Simulation summary

substitutional F at a site 1.2 Å below the Cu(110) surface, fluorine relaxes away from the ideal site | RPBE on rescaled rev-vdW-DF2 geometries (remark: the same calculation in rev-vdW-DF2 missed its lab check on pure metals) | formation energy of substitutional F on the Cu site relative to HF(g) − 1/2 H2(g) and Cu(s): 0.50 eV | energy change on moving the impurity to this site from an equivalent site 3.7 Å below the surface: -1.58 eV
single F_Mo defect on a site 2.3 Å under the stepped (321) surface of Mo, fluorine relaxes away from the ideal site | r2SCAN+rVV10 on rescaled rev-vdW-DF2 geometries (remark: the same calculation in rev-vdW-DF2 missed its lab check on pure metals) | formation energy of substitutional F on the Mo site relative to HF(g) − 1/2 H2(g) and Mo(s): 3.40 eV | energy change on moving the impurity to this site from an equivalent site 4.0 Å below the surface: -0.37 eV
Hf_Mo in MoSi2(112) (tetragonal, Si-terminated, site depth 3.1 Å) | rev-vdW-DF2 (remark: this method missed its lab check on pure metals) | formation energy of substitutional Hf on the Mo site (referenced to the elemental solids): 0.70 eV | energy change on moving the impurity to this site from an equivalent site 5.0 Å below the surface: -0.37 eV
substitutional Mg at the Sc site 2.6 Å below the Al/Sc-terminated Al3Sc(111) surface | rev-vdW-DF2 (remark: this method missed its lab check on pure metals) | formation energy of substitutional Mg on the Sc site (referenced to the elemental solids): 1.77 eV | energy change on moving the impurity to this site from an equivalent site 4.9 Å below the surface: -0.39 eV
In_Ta in TaSi2(10-12) (Si-terminated, site depth 1.2 Å), indium relaxes away from the ideal site | BEEF-vdW on rescaled rev-vdW-DF2 geometries (remark: the same calculation in rev-vdW-DF2 missed its lab check on pure metals) | substitution energy of In for Ta (In referenced to gas-phase InH3 minus 3/2 H2, Ta to solid Ta): -0.56 eV | energy change on moving the impurity to this site from an equivalent site 4.2 Å below the surface: -3.18 eV
substitutional Br at the Rh site 2.3 Å below the Al/Rh-terminated RhAl(110) surface | r2SCAN+rVV10 on rescaled rev-vdW-DF2 geometries (remark: the same calculation in rev-vdW-DF2 missed its lab check on pure metals; metastable, as the impurity lies over 1 eV lower away from the site) | formation energy of substitutional Br on the Rh site relative to HBr(g) − 1/2 H2(g) and Rh(s): 5.43 eV | energy change on moving the impurity to this site from an equivalent site 4.3 Å below the surface: -1.23 eV
single S_Ru defect on a site 2.3 Å under the stepped (10-15) surface of Ru | r2SCAN+rVV10 on rescaled rev-vdW-DF2 geometries (remark: the same calculation in rev-vdW-DF2 missed its lab check on pure metals; metastable, as the impurity lies over 1 eV lower away from the site) | ΔE for host + H2S(g) → host with S replacing one Ru + H2(g) + Ru(s): 1.35 eV | energy change on moving the impurity to this site from an equivalent site 3.9 Å below the surface: -0.62 eV
Al/Co-terminated CoAl(110) with one outermost Al atom replaced by F, fluorine relaxes away from the ideal site | r2SCAN+rVV10 on rescaled rev-vdW-DF2 geometries (remark: the same calculation in rev-vdW-DF2 missed its lab check on pure metals; the slab may have a lower magnetic state) | formation energy of substitutional F on the Al site relative to HF(g) − 1/2 H2(g) and Al(s): 1.96 eV | energy change on moving the impurity to this site from an equivalent site 4.1 Å below the surface: -3.76 eV
F in place of one Al atom 5.5 Å below the Al-terminated γ-TiAl(110) surface, indices of the four-atom cell, F relaxes off the site | BEEF-vdW on rescaled rev-vdW-DF2 geometries (remark: the same calculation in rev-vdW-DF2 missed its lab check on pure metals) | formation energy of substitutional F on the Al site relative to HF(g) − 1/2 H2(g) and Al(s): 1.83 eV
single Ge_Rh defect on a site 4.5 Å under the stepped (211) surface of Rh | r2SCAN+rVV10 on rescaled rev-vdW-DF2 geometries (remark: the same calculation in rev-vdW-DF2 missed its lab check on pure metals; the slab may have a lower magnetic state) | formation energy of substitutional Ge on the Rh site (referenced to the elemental solids): -0.65 eV
B_Nb in NbSi2(10-12) (Si-terminated, site depth 4.1 Å), boron relaxes away from the ideal site | RPBE on rescaled rev-vdW-DF2 geometries (remark: the same calculation in rev-vdW-DF2 missed its lab check on pure metals; metastable, as the impurity lies lower away from the site) | substitution energy of B for Nb (B referenced to gas-phase BH3 minus 3/2 H2, Nb to solid Nb): 3.99 eV
substitutional Hf at the Si site 4.4 Å below the Co/Si-terminated CoSi(100) surface | RPBE on rescaled rev-vdW-DF2 geometries (remark: the same calculation in rev-vdW-DF2 missed its lab check on pure metals; the clean slab may be magnetic) | formation energy of substitutional Hf on the Si site (referenced to the elemental solids): 1.09 eV
Hf_Co in CoSi2(111) (Si-terminated, site depth 3.8 Å), hafnium relaxes away from the ideal site | rev-vdW-DF2 (remark: this method missed its lab check on pure metals; the thin clean slab is slightly more stable with its upper planes slid; a host atom moved far off its site) | reaction energy for substituting Hf for Co, consuming solid Hf and forming ferromagnetic solid Co: 2.04 eV
single Ru_Si defect 0.6 Å beneath the Si-terminated (111) surface of C54-TiSi2, cell edges a₀ < b₀ < c₀, Ru sits off the site in the optimized structure | rev-vdW-DF2 (remark: this method missed its lab check on pure metals; the clean surface is partly reconstructed; metastable, as a structure with a displaced host atom lies lower) | formation energy of substitutional Ru on the Si site (referenced to the elemental solids): 1.10 eV | energy change on moving the impurity to this site from an equivalent site 4.4 Å below the surface: 0.00 eV
Zr-site Cu in amorphous Zr41Si11N48, site average | RPBE on r2SCAN geometries (remark: not checked against measurements; a learned potential made the glass) | substitutional formation energy referenced to bulk Cu and bulk Zr: 3.28 eV
Mo_Pt in PtSi(011) (Si-terminated, site depth 1.0 Å), b < a < c setting | BEEF-vdW on rescaled rev-vdW-DF2 geometries (remark: the same calculation in rev-vdW-DF2 missed its lab check on pure metals) | formation energy of substitutional Mo on the Pt site (referenced to the elemental solids): 1.35 eV | energy change on moving the impurity to this site from an equivalent site 4.0 Å below the surface: 0.56 eV
Ni/Si-terminated NiSi(010) with one Ni atom 0.1 Å below the surface replaced by Sn, b < a < c setting, Sn relaxes off-site | RPBE on rescaled rev-vdW-DF2 geometries (remark: the same calculation in rev-vdW-DF2 missed its lab check on pure metals; metastable, as a structure with a displaced host atom lies lower) | substitution energy (Sn taken from solid α-Sn, Ni returned to ferromagnetic solid Ni): 0.42 eV | energy change on moving the impurity to this site from an equivalent site 5.0 Å below the surface: -3.50 eV
Mo in place of one W atom in the top plane of the W(110) surface | BEEF-vdW on rescaled rev-vdW-DF2 geometries (remark: the same calculation in rev-vdW-DF2 missed its lab check on pure metals) | formation energy of substitutional Mo on the W site (referenced to the elemental solids): -0.20 eV | energy change on moving the impurity to this site from an equivalent site 4.4 Å below the surface: -0.18 eV
substitutional C on one Al site 1.1 Å below the Al-terminated Al3Ta(110) surface, carbon relaxes away from the ideal site | BEEF-vdW on rescaled rev-vdW-DF2 geometries (remark: the same calculation in rev-vdW-DF2 missed its lab check on pure metals) | substitutional incorporation energy (C supplied by gaseous CH4 minus 2 H2, displaced Al going to crystalline Al): 3.77 eV | energy change on moving the impurity to this site from an equivalent site 4.0 Å below the surface: 0.40 eV
Ga in place of one Si atom 2.7 Å below the Si-terminated IrSi(011) surface, axes b < a < c | r2SCAN+rVV10 on rescaled rev-vdW-DF2 geometries (remark: the same calculation in rev-vdW-DF2 missed its lab check on pure metals) | substitution energy of Ga for Si (Ga referenced to gas-phase GaH3 minus 3/2 H2, Si to solid Si): -0.75 eV | energy change on moving the impurity to this site from an equivalent site 4.5 Å below the surface: -0.14 eV
Sb in place of one Ir atom 3.8 Å below the Ir(100) surface | r2SCAN+rVV10 on rescaled rev-vdW-DF2 geometries (remark: the same calculation in rev-vdW-DF2 missed its lab check on pure metals; the real surface reconstructs, unlike this one) | substitution energy of Sb for Ir (Sb referenced to gas-phase SbH3 minus 3/2 H2, Ir to solid Ir): -0.17 eV
substitutional Br on one Al site 5.8 Å below the Al-terminated RuAl(100) surface | r2SCAN+rVV10 on rescaled rev-vdW-DF2 geometries (remark: the same calculation in rev-vdW-DF2 missed its lab check on pure metals) | formation energy of substitutional Br on the Al site relative to HBr(g) − 1/2 H2(g) and Al(s): 4.76 eV
S substituting for one Si atom at a depth of 4.4 Å in Si-terminated tetragonal WSi2(112) | BEEF-vdW on rescaled rev-vdW-DF2 geometries (remark: the same calculation in rev-vdW-DF2 missed its lab check on pure metals) | ΔE for host + H2S(g) → host with S replacing one Si + H2(g) + Si(s): 1.27 eV
substitutional W at the Ir site 0.3 Å below the Al/Ir-terminated IrAl(110) surface | rev-vdW-DF2 (remark: this method missed its lab check on pure metals) | formation energy of substitutional W on the Ir site (referenced to the elemental solids): 2.45 eV | energy change on moving the impurity to this site from an equivalent site 4.4 Å below the surface: -0.51 eV